r2SCAN+D3(BJ) gives TiSnPtSe6 (P3m1, no. 156) (+1% uniaxial deformation along [1-100]) a mean lateral strain ε_lat of -0.344 %.
HSE06+D3 predicts that ordered HfPtS1.5Se2.5 (P3m1, no. 156) (-2% uniaxial deformation along [1-100]) has a mean lateral strain ε_lat of 0.548 %.
r2SCAN+D3(BJ) gives NbW3Se6Te2 (P-6m2, no. 187) (-0.8% uniaxial deformation along [1-100]) a mean lateral strain ε_lat of 0.336 %.
r²SCAN gives MgZnO2 (P3m1) (+3% uniaxial strain along [11-20]) a mean lateral strain ε_lat of -1.163 %.
r²SCAN gives VNi (P4/mmm, no. 123) (-0.5% uniaxial deformation along [001]) a mean lateral strain ε_lat of 0.154 %.
GGA-PBEsol gives wurtzite aluminum arsenide (-2% uniaxial deformation along [0001]) a mean lateral strain ε_lat of 0.426 %.
r²SCAN predicts that Ag12CuIn3 (P4/mmm, no. 123) (-2.4% uniaxial deformation along [110]) has a mean lateral strain ε_lat of 0.796 %.
GGA-PBEsol gives Ni8Zn (I4/mmm, no. 139) (+1% uniaxial deformation along [110]) a mean lateral strain ε_lat of -0.369 %.
r²SCAN gives ZrPo (P63/mmc, no. 194) (+1% uniaxial deformation along [1-100]) a mean lateral strain ε_lat of -0.308 %.
r²SCAN gives SnSi5C6 (R3, no. 146) (-2% uniaxial deformation along [0001]) a mean lateral strain ε_lat of 0.207 %.
r²SCAN predicts that TaTiCo3Cu (R3m) (+2.4% uniaxial strain along [0001]) has a mean lateral strain ε_lat of -0.633 %.
HSE gives ordered Mg0.25Hg0.5Zn0.25Te (P-4m2, no. 115) (-0.5% uniaxial deformation along [001]) a mean lateral strain ε_lat of 0.193 %.
GGA-PBEsol predicts that Nb2CrFe3 (P63/mmc, no. 194) (-1.2% uniaxial deformation along [0001]) has a mean lateral strain ε_lat of 0.365 %.
HSE gives K2NiF4-type calcium orthogermanate (I4/mmm, no. 139) (+0.5% uniaxial deformation along [110]) a mean lateral strain ε_lat of -0.108 %.
r²SCAN gives YbPt5 (P6/mmm, no. 191) (+1.6% uniaxial deformation along [0001]) a mean lateral strain ε_lat of -0.466 %.